First-principles data

Q: What does r2SCAN+D4 give for VSe2I2 (C2/m)?
A: The energy per unit area required to peel a layer from the bulk is 11.3 meV/Å².

Q: What does r2SCAN+D4 give for NbWSeS3 (Pm)?
A: The energy per unit area required to peel a layer from the bulk is 21.2 meV/Å² and the exfoliation energy without dispersion correction is 5.61 meV/Å².

Task: estimate the r2SCAN+rVV10 result for ordered SbTe$_{0.5}$S$_{2.5}$ (Cmcm, no. 63).
Answer: energy per unit area required to peel a layer from the bulk 23.6 meV/Å² and exfoliation energy without dispersion correction 7.74 meV/Å²

Q: What does r2SCAN+D4 give for AlAsO$_3$ (R-3, no. 148)?
A: The energy per unit area required to peel a layer from the bulk is 14.74 meV/Å².